ScAu3Al2 (space group P63/mmc) was studied in r2SCAN, where its mean Bader charge (Sc) equals 1.68 e, its mean Bader charge (Au) equals -1.71 e and its mean Bader charge (Al) equals 1.73 e.